RhAl growth by thermal ALD ([RhCl(CO)₂]2 → AlCl₃ → H₂) on RhAl(110) with mixed Al/Rh termination, doses: 10 Pa for 2 s then 100 Pa for 10 s then 100 Pa for 10 s, with 5 s purges; a mean-field microkinetic model on r²SCAN+rVV10//rev-vdW-DF2 (worse than guessing on published processes) (remark: this model missed its lab check; growth from the precursor alone may be false; the model has no sink for the precursor's carbon, so any that stays limits growth; unlimited, CVD-like growth from an endless supply of gas, off the film's composition); net Al loading per cycle at T = 400 °C: 0.11 atoms/nm²; net Rh loading per cycle at T = 400 °C: 38 atoms/nm²
thermal ALD of RuAl on Al-terminated RuAl(100) from Ru(acac)2(CO)2, then Al(N(CH3)2)3, then H2, doses: 10 Pa for 2 s then 100 Pa for 10 s then 100 Pa for 10 s, with 5 s purges, acac: acetylacetonate; a mean-field microkinetic model on optB88-vdW//rev-vdW-DF2 (worse than guessing on published processes) (remark: this model missed its lab check; the model has no sink for the precursor's carbon, so any that stays limits growth; saturation is unsure, as dense layers rebuild the surface; no growth of RuAl, with solid Al2O3 favoured; that may be false, as this functional puts deposition too far uphill); net Al loading per cycle at T = 200 °C: 0.00 atoms/nm²; net Ru loading per cycle at T = 200 °C: 0.00 atoms/nm²
thermal ALD of NiAl on Al/Ni-terminated NiAl(110) from Ni(Me-amd)2, then AlH3(N(CH3)3), doses: 10 Pa for 2 s then 100 Pa for 10 s, with 5 s purges, Me-amd: N,N'-dimethylacetamidinate; a mean-field microkinetic model on r²SCAN+rVV10//rev-vdW-DF2 (worse than guessing on published processes) (remark: this model missed its lab check; growth from the precursor alone may be false; the precursor already loosens a ligand as it lands; the model has no sink for the precursor's carbon, so any that stays limits growth; unlimited, CVD-like growth from an endless supply of gas, off the film's composition, with solid AlN favoured; the co-reactant alone keeps depositing its own metal); net Al loading per cycle at T = 400 °C: 3.8e+06 atoms/nm²; net Ni loading per cycle at T = 400 °C: 6.2 atoms/nm²
thermal ALD of CuAl2 on Al-terminated θ-CuAl2(001) from Cu(acac)2, then Al(CH3)3, then H2, doses: 10 Pa for 2 s then 100 Pa for 10 s then 100 Pa for 10 s, with 5 s purges, acac: acetylacetonate; a mean-field microkinetic model on rev-vdW-DF2 (worse than guessing on published processes) (remark: this model missed its lab check; the precursor already loosens a ligand as it lands; the model has no sink for the precursor's carbon, so any that stays limits growth; saturation is unsure, as dense layers rebuild the surface; no growth of CuAl2, with solid Al2O3 favoured; that may be false, as this functional puts deposition too far uphill); net Al loading per cycle at T = 100 °C: 0.00 atoms/nm²; net Cu loading per cycle at T = 100 °C: 0.00 atoms/nm²; net Al loading per cycle at T = 200 °C: 0.00 atoms/nm²; net Cu loading per cycle at T = 200 °C: 0.00 atoms/nm²
thermal-mode ALD of Al₃Ta, step 1 Ta(CH₃O)₅, step 2 Al(CH₃)₃, on the Al-terminated Al₃Ta(110) growth surface, doses: 10 Pa for 2 s then 100 Pa for 10 s, with 5 s purges; a mean-field microkinetic model on rev-vdW-DF2 (worse than guessing on published processes) (remark: this model missed its lab check; the model has no sink for the precursor's carbon, so any that stays limits growth; saturation is unsure, as dense layers rebuild the surface; no growth of Al3Ta, with solid TaC favoured; that may be false, as this functional puts deposition too far uphill; not yet steady); net Al loading per cycle at T = 100 °C: -0.031 atoms/nm²; net Ta loading per cycle at T = 100 °C: 0.036 atoms/nm²; net Al loading per cycle at T = 200 °C: 0.00 atoms/nm²; net Ta loading per cycle at T = 200 °C: 0.022 atoms/nm²
Al₃Ti-on-Al₃Ti(110) thermal ALD (Al-terminated starting surface, TiCl₄ pulse, then AlI₃ pulse, then H₂ pulse), doses: 10 Pa for 2 s then 100 Pa for 10 s then 100 Pa for 10 s, with 5 s purges; a mean-field microkinetic model on optB88-vdW//rev-vdW-DF2 (worse than guessing on published processes) (remark: this model missed its lab check; etching; that may be false, as this functional puts deposition too far uphill; the amount may depend on the film's assumed reach); net Al loading per cycle at T = 400 °C: -11 atoms/nm²; net Ti loading per cycle at T = 400 °C: -3.8 atoms/nm²
thermal ALD process for Al₃Sc with ScBr₃ as the first precursor and Al(C₂H₅)₃ as the second reactant on Al- and Sc-co-terminated Al₃Sc(111), doses: 10 Pa for 2 s then 100 Pa for 10 s, with 5 s purges; a mean-field microkinetic model on optB88-vdW//rev-vdW-DF2 (worse than guessing on published processes) (remark: this model missed its lab check; the cycles deposit an excess of the co-reactant's metal, off the film's composition, with solid C favoured); net Al loading per cycle at T = 200 °C: 1400 atoms/nm²; net Sc loading per cycle at T = 200 °C: 0.54 atoms/nm²
thermal ALD of IrAl on Al/Ir-terminated IrAl(110) from IrCl(CO)3, then Al(CH3)2Cl, then H2, doses: 10 Pa for 2 s then 100 Pa for 10 s then 100 Pa for 10 s, with 5 s purges; a mean-field microkinetic model on optB88-vdW//rev-vdW-DF2 (worse than guessing on published processes) (remark: this model missed its lab check; growth from the precursor alone may be false; the model has no sink for the precursor's carbon, so any that stays limits growth; saturation is unsure, as dense layers rebuild the surface; unlimited, CVD-like growth from an endless supply of gas; the amount may depend on the film's assumed reach); net Al loading per cycle at T = 300 °C: 31 atoms/nm²; net Ir loading per cycle at T = 300 °C: 32 atoms/nm²; net Al loading per cycle at T = 400 °C: 110 atoms/nm²; net Ir loading per cycle at T = 400 °C: 110 atoms/nm²
thermally driven atomic layer deposition of TiAl on (110)-oriented, aluminum-terminated gamma TiAl via successive TiF₄, AlCl₃ and H₂ exposures, doses: 10 Pa for 2 s then 100 Pa for 10 s then 100 Pa for 10 s, with 5 s purges; a mean-field microkinetic model on optB88-vdW//rev-vdW-DF2 (worse than guessing on published processes) (remark: this model missed its lab check; saturation is unsure, as dense layers rebuild the surface; etching; that may be false, as this functional puts deposition too far uphill; the amount may depend on the film's assumed reach; the outcome rests on a by-product's vapour pressure, which is very unsure); net Al loading per cycle at T = 300 °C: -6.6 atoms/nm²; net Ti loading per cycle at T = 300 °C: -6.6 atoms/nm²; net Al loading per cycle at T = 400 °C: -7.5 atoms/nm²; net Ti loading per cycle at T = 400 °C: -7.5 atoms/nm²
thermal ALD of CoAl on Al/Co-terminated CoAl(110) from CoCp2, then AlH(CH3)2, doses: 10 Pa for 2 s then 100 Pa for 10 s, with 5 s purges; a mean-field microkinetic model on optB88-vdW//rev-vdW-DF2 (worse than guessing on published processes) (remark: this model missed its lab check; the model has no sink for the precursor's carbon, so any that stays limits growth; no growth of CoAl, with solid C favoured; that may be false, as this functional puts deposition too far uphill; not yet steady); net Al loading per cycle at T = 200 °C: 0.28 atoms/nm²; net Co loading per cycle at T = 200 °C: 0.00 atoms/nm²; net Al loading per cycle at T = 300 °C: 0.0082 atoms/nm²; net Co loading per cycle at T = 300 °C: 0.00 atoms/nm²; net Al loading per cycle at T = 400 °C: 0.051 atoms/nm²; net Co loading per cycle at T = 400 °C: 0.00 atoms/nm²